DFT results

| compound | symmetry | system | theory | calculated bandgap energy [eV] |
|---|---|---|---|---|
| CdF3Na | R3c, rhombohedral | - | r2SCAN meta-GGA | 4.20 |
| CoMo2 | I4/mcm, tetragonal | uniaxially strained by -2.25% along [110] | WC | 0.00 |